compound & symmetry & case & method & remark & ΔE$_{sub}$ [eV] \\
\hline
Ti6CSb & R-3 & As substituting for Sb, 1 in 4 & r²SCAN+SOC & doubtful: it includes the strain energy of another functional's geometry & -0.32 \\
Y$_{2}$Pt$_{4}$NiGa$_{3}$ & C222, no. 21 & point defect $\mathrm{Al_{Pt}}$ (site 2 of 3), substituted fraction x = 1/12 & PET-OMat-S (machine-learned potential) & - & 0.79 \\